Simulation summary

r²SCAN gives Cl substituting for Ni at the Σ5 (310)[001] symmetric tilt grain boundary in CsCl-type NiAl (substituting on the most open Ni site, one solute atom per 0.78 nm²) (remark: not checked against measurements; the solute relaxes over 1 Å off that site) a solute segregation energy, referenced to a substitutional site in bulk NiAl (negative values favour segregation) of -1.67 eV.